DFT results

According to transition-state theory on rev-vdW-DF2//r2SCAN+rVV10, the reaction [C4H10O3Si]H* + HfCl4 → [C4H10O3Si]HfCl3* + HCl at a full inhibitor layer of butyltrihydroxysilane (bound by Si(nBu)(OH)3 → SiC4H11O3* + ½ H2; 5.4 per nm²), less one molecule per cell, on clean W(110) surface (1.48 nm² periodic slab, gas held at 10 Pa) (remark: not checked against measurements; from a constrained structure, not a true saddle; the reference layer relaxed to a lower form; with estimated vibrations) has a kB T² d ln k/dT for the reaction from the adsorbed state at 250 °C of 0.62 eV, a decadic logarithm of the rate coefficient in s⁻¹ for reaction out of the adsorbed state at 250 °C of 5.3 and a log10 γ (γ = reaction probability per collision) at 250 °C of -9.2. At the transition-state theory on r2SCAN+rVV10 level, the reaction CH3O3S* + H2 → MeSO3H + H* at a full inhibitor layer of methanesulfonic acid (bound by MeSO3H + OH* → CH3SO3* + H2O; 0.7 per nm²) on methylated a-SiO2 (SiOCH model) with 2.8 Si-CH3 and 1.4 OH per nm² (1.45 nm² periodic slab, gas held at 10 Pa) (remark: this method missed its lab check on layers' densities and losses; one patch of a glass that a learned potential made; the slab may have a lower form) shows a kB T² d ln k/dT for the reaction from the adsorbed state at 250 °C of 1.82 eV, a log₁₀ of the Arrhenius prefactor for the surface reaction starting from the adsorbed state, in s⁻¹, at 250 °C of 8.9, a decadic logarithm of the rate coefficient in s⁻¹ for reaction out of the adsorbed state at 250 °C of -8.6, a log10(k_−1/s⁻¹) for the reverse step at 250 °C of 3.0, an Arrhenius activation energy for product desorption into the gas phase at 250 °C of 0.41 eV and a log10 of the frequency factor for desorption of the gaseous product in s⁻¹ at 250 °C of 16.2. At the transition-state theory on ωB97M-V//r2SCAN+rVV10 level, the reaction N-H* + benzaldehyde → N-(benzaldehyde·H)* on a-Si3N4 with 4.3 NH2/nm² and 4.3 NH/nm² (1.16 nm² periodic slab, gas held at 10 Pa) (remark: r2SCAN+rVV10 missed its lab check on sticking probabilities; its edge-sharing tetrahedra may be unusually reactive; one patch of a glass that a learned potential made; the slab has a lower form) shows a kB T² d ln k/dT for the reaction from the adsorbed state at 250 °C of 1.07 eV, a decadic logarithm of the rate coefficient in s⁻¹ for reaction out of the adsorbed state at 250 °C of -0.4, a log10(k_−1/s⁻¹) for the reverse step at 250 °C of -0.7 and a log10 of the forward rate per site in s⁻¹ at 250 °C, ignoring the reverse reaction of -6.2. According to transition-state theory on r2SCAN+rVV10, the reaction O-H* + SiMe3(NMe2) → O-SiMe3* + HNMe2 (SiMe3(NMe2) = (dimethylamino)trimethylsilane) on TiN(111) covered by a complete O layer continuing the N sublattice, with H on one third of the O atoms (0.93 nm² periodic slab, gas held at 10 Pa) (remark: this method missed its lab check on sticking probabilities; a higher saddle may lie on the way) has a kB T² d ln k/dT for the reaction from the adsorbed state at 250 °C of 1.56 eV, a log₁₀ of the Arrhenius prefactor for the surface reaction starting from the adsorbed state, in s⁻¹, at 250 °C of 9.9, a decadic logarithm of the rate coefficient in s⁻¹ for reaction out of the adsorbed state at 250 °C of -5.1, a log10(k_−1/s⁻¹) for the reverse step at 250 °C of -2.7 and a log10 γ (γ = reaction probability per collision) at 250 °C of -12.4. At the transition-state theory on optB88-vdW//r2SCAN+rVV10 level, the reaction Ru(EtCp)2 → C14H17Ru* + H* (by C-H scission; Ru(EtCp)2 = bis(ethylcyclopentadienyl)ruthenium) at a full inhibitor layer of 1,3-dimethylimidazol-2-ylidene (bound by IMe → C5H7N2* + ½ H2; 3.4 per nm²) on clean Cu(111) surface (1.48 nm² periodic slab, gas held at 10 Pa) (remark: not checked against measurements; an unconfirmed saddle; the inhibitors move aside, over an unknown barrier; with estimated vibrations) shows a kB T² d ln k/dT for the reaction from the adsorbed state at 250 °C of 2.49 eV, a decadic logarithm of the rate coefficient in s⁻¹ for reaction out of the adsorbed state at 250 °C of -10.1, a log10(k_−1/s⁻¹) for the reverse step at 250 °C of 9.5 and a log10 γ (γ = reaction probability per collision) at 250 °C of -21.1. At the transition-state theory on r2SCAN+rVV10 level, the reaction O-H* + Hf(MeCp)2Me2 → O-Hf(MeCp)2Me* + CH4 (Hf(MeCp)2Me2 = dimethylbis(methylcyclopentadienyl)hafnium) at a full inhibitor layer of butanethiol (bound by BuSH + OH* → C4H9S* + H2O; 3.3 per nm²), less one molecule per cell, on amorphous HfO2 surface with an OH density of 6.7 nm⁻² (1.19 nm² periodic slab, gas held at 10 Pa) (remark: not checked against measurements; one patch of a glass that a learned potential made; with estimated vibrations) shows a kB T² d ln k/dT for the reaction from the adsorbed state at 250 °C of 0.34 eV, a log₁₀ of the Arrhenius prefactor for the surface reaction starting from the adsorbed state, in s⁻¹, at 250 °C of 11.7, a decadic logarithm of the rate coefficient in s⁻¹ for reaction out of the adsorbed state at 250 °C of 8.4, a log10(k_−1/s⁻¹) for the reverse step at 250 °C of -10.3 and a log10 γ (γ = reaction probability per collision) at 250 °C of -2.6. According to transition-state theory on r2SCAN+rVV10, the reaction GeH4 → GeH3* + H* on bare Si(100) in the p(2×2) buckled-dimer reconstruction (1.18 nm² periodic slab, gas held at 10 Pa) (remark: this method missed its lab check on sticking probabilities; a lower path may exist) has a kB T² d ln k/dT for the reaction from the adsorbed state at 250 °C of 0.33 eV, a log₁₀ of the Arrhenius prefactor for the surface reaction starting from the adsorbed state, in s⁻¹, at 250 °C of 12.3, a decadic logarithm of the rate coefficient in s⁻¹ for reaction out of the adsorbed state at 250 °C of 9.2, a log10(k_−1/s⁻¹) for the reverse step at 250 °C of -8.5 and a log10 γ (γ = reaction probability per collision) at 250 °C of -1.9. According to transition-state theory on HSE06-D3(BJ)//r2SCAN+rVV10, the reaction [C6H4N3]* + Mo(CO)6 → [C6H4N3]Mo(CO)5* + CO at a full inhibitor layer of benzotriazole (bound by benzotriazole + OH* → C6H4N3* + H2O; 3.6 per nm²) on amorphous Al2O3 with 7.2 OH per nm² (1.11 nm² cell, gas at 10 Pa) (remark: not checked against measurements; one patch of a glass that a learned potential made; the slab has a lower form; with estimated vibrations) has a kB T² d ln k/dT for the reaction from the adsorbed state at 250 °C of 1.88 eV, a decadic logarithm of the rate coefficient in s⁻¹ for reaction out of the adsorbed state at 250 °C of -5.8, a log10(k_−1/s⁻¹) for the reverse step at 250 °C of 4.2 and a log10 γ (γ = reaction probability per collision) at 250 °C of -17.1. According to transition-state theory on r2SCAN+rVV10, the reaction Hf(NEtMe)4 → C12H31HfN4* + H* (by C-H scission; Hf(NEtMe)4 = tetrakis(ethylmethylamido)hafnium) at a full inhibitor layer of acetic acid (bound by AcOH → C2H3O2* + ½ H2; 7.6 per nm²), less one molecule per cell, on clean Ru(0001) surface (1.57 nm² periodic slab, gas held at 10 Pa) (remark: not checked against measurements; with estimated vibrations) has a kB T² d ln k/dT for the reaction from the adsorbed state at 250 °C of 0.84 eV, a log₁₀ of the Arrhenius prefactor for the surface reaction starting from the adsorbed state, in s⁻¹, at 250 °C of 9.7, a decadic logarithm of the rate coefficient in s⁻¹ for reaction out of the adsorbed state at 250 °C of 1.6, a log10(k_−1/s⁻¹) for the reverse step at 250 °C of 12.0 and a log10 γ (γ = reaction probability per collision) at 250 °C of -12.8. At the transition-state theory on rev-vdW-DF2//r2SCAN+rVV10 level, the reaction butanal → C4H7O* + H* (by C-H scission) on clean Mo(110) surface (1.12 nm² periodic slab, gas held at 10 Pa) (remark: this method missed its lab check on sticking probabilities) shows a kB T² d ln k/dT for the reaction from the adsorbed state at 250 °C of 0.17 eV, a decadic logarithm of the rate coefficient in s⁻¹ for reaction out of the adsorbed state at 250 °C of 11.5, a log10(k_−1/s⁻¹) for the reverse step at 250 °C of 8.2 and a log10 γ (γ = reaction probability per collision) at 250 °C of 0.0.